First-principles data

- β-Si3N4 (P6_3/m), interstitial iridium, spin state with total moment 0 μB for defect charge +3 and 1 μB for defect charge +2: DD-r2SCAN (remark: such values missed their lab check) lattice relaxation energy in charge state +3, starting from the relaxed structure of charge state +2 1.19 eV, HR factor, q = +3, starting at the q = +2 geometry 19, ħΩ (charge +3, +3/+2 configuration coordinate) 55 meV, lattice relaxation energy in charge state +2, starting from the relaxed structure of charge state +3 1.19 eV, HR factor, q = +2, starting at the q = +3 geometry 22, ħΩ (charge +2, +3/+2 configuration coordinate) 48 meV
- zircon-type HfSiO4, hafnium monovacancy, spin state with total moment 1 μB for defect charge -1 and 0 μB for defect charge -2: DD-r2SCAN (remark: one charge is never the lowest (negative U); the carrier changes its orbital on the way; from an extrapolated curve; such barriers missed their lab check, and real ones can be far lower) classical thermal barrier for hole capture from the 1D configuration-coordinate model, starting charge state -2 0.14 eV
- tetragonal BaTiO3 (P4mm), Ru on Ba's site: r2SCAN with HSE06 band edges (remark: the perfect host is probably unstable at 0 K; less sure for a partly filled d or f shell; a charge may not be stable; the host's gap is unsure) (−1/0) acceptor level above the valence band 2.96 eV, (−1/0) acceptor level below the conduction band 0.34 eV, (−2/−1) double acceptor level above the valence band 3.19 eV, (−2/−1) double acceptor level below the conduction band 0.12 eV
- bare W(110), H2O adsorbed on a full inhibitor layer of acetic acid (bound by AcOH → C2H3O2* + ½ H2; 7.4 per nm²), 1.48 nm² cell, gas at 10 Pa: transition-state theory on r2SCAN+rVV10 (remark: this method missed its lab check on layers' densities and losses) log10 of the equilibrium fractional coverage by the intact molecule at 250 °C, ignoring reactions -9.0
- polar o-ZrO2 with 12.5% of the cations replaced by Ti, (001) epitaxial film, -2% biaxial strain, alloy modeled by one Zr28Ti4O64 SQS: r2SCAN+rVV10 (remark: not checked against measurements) a-axis length 5.155 angstrom, unit-cell edge b 4.916 angstrom, c-axis lattice parameter 5.112 angstrom
- polar orthorhombic (Pca21) ZrO2 with Pr on 6.25% of the cation sites and compensating vacancies on 1.56% of the O sites, stress-free, one quasi-random Zr30Pr2O63 cell: PBEsol (remark: not checked against measurements) a-axis length 5.281 angstrom, unit-cell edge b 5.074 angstrom, c-axis lattice parameter 5.111 angstrom
- magnesium–oxygen vacancy pair (Mg on the Ti site) located at the 180° (100) domain boundary in tetragonal PbTiO3, with a and b clamped to SrTiO3, charge 0, defect at (0.5, 0.5, 0.5) and (0.5, 0, 0.5) of the non-polar parent's cell, one defect per 65 Å² of wall: PBEsol on r2SCAN+rVV10 geometries (remark: not checked against measurements) binding energy between defect and domain wall, Eb > 0 for attraction 0.439 eV, absolute energy difference between the two domains 0.001 eV
- polar Pca2₁ HfO2 containing Ni on 6.25% of cation sites together with compensating O-site vacancies on 3.12% of O sites, stress-free, one SQS (Hf30Ni2O62), homogeneous switching, polar layers become spacers and spacers become polar: HSE06 on r2SCAN+rVV10 geometries (remark: not checked against measurements; may be too low, as this method's own top may lie elsewhere; another path to the same state is lower) barrier height for polarization switching 70.0 meV per formula unit
- amorphous In-Ga-Zn oxide (In:Ga:Zn = 1:3:6), In atom (bonded to 6 O; 2.71 Å from the defect) at interstitial H (charge -1; as a hydroxyl; nearest metals Zn at 2.4 Å, Zn at 2.7 Å, In at 2.7 Å, In at 2.7 Å and In at 2.8 Å): HSE06 on r2SCAN geometries (remark: such values missed their lab check, which had only other elements; a learned potential made the glass; metals trap two of the electrons, and in HSE06 such forms are almost never as stable as charge +1; includes a lasting rearrangement of the glass) nuclear quadrupole interaction constant C_Q(¹¹⁵In) 198 MHz
- VRh3 (Pm-3m), (110) top surface, current along [001], single crystal with fully diffuse surfaces: r2SCAN + a Boltzmann size-effect model (remark: not checked against measurements; its bulk resistivity comes from a calculation that missed its lab check) resistivity of a 5 nm wide square wire at 295 K 30.7 micro-ohm cm, resistivity of a 10 nm wide square wire at 295 K 20.3 micro-ohm cm, resistivity of a 20 nm wide square wire at 295 K 15.0 micro-ohm cm
- ceria (CeO2) (Fm-3m), interstitial silicon: r2SCAN Bader charge on Si for defect charge state q = +4 3.29 e
- reaction HCOOH* → HCO* + OH* on Ru(0001) precovered with 1.3 (EtCp) per nm², in-plane cell area 1.59 nm²: rev-vdW-DF2 (remark: this method missed its lab check on clean surfaces' barriers; any barrier to entering the layer is left out) transition-state energy referenced to the vapor-phase reactant -0.57 eV
- CH3C(O)CHC(CH2)O on Rh(211): RPBE//rev-vdW-DF2 (remark: the same calculation in rev-vdW-DF2 missed its lab check) formation energy relative to CH4(g), H2O(g) and H2(g) 6.31 eV
- 4-layer stack of BN in Ab Bc Cb Bc stacking, sites labeled bottom to top, uppercase for anions and lowercase for cations: LDA (remark: not checked against measurements) theoretical band gap Eg 3.97 eV
- deposition of IrSi(s) from IrF6(g) and 4/5 Si2H6(g), releasing 3/5 SiHF3(g) and 21/5 HF(g): rev-vdW-DF2 (remark: this method missed its lab check, putting depositions too far uphill) ΔEel for the reaction -9.95 eV, reaction free energy ΔG(T = 200 °C, pi = 1 bar for each gas) -11.65 eV, reaction free energy ΔG(T = 300 °C, pi = 1 bar for each gas) -12.04 eV, reaction free energy ΔG(T = 400 °C, pi = 1 bar for each gas) -12.43 eV
- gas-phase reaction Ru(CH2CHCHCH2)(CO)3 → Ru(CH2CHCHCH2)(CO)2 + CO: r2SCAN-D4//PBE0-D3(BJ) (remark: the same calculation in ωB97M-V missed its lab check) ΔH_298K of reaction 183.2 kJ/mol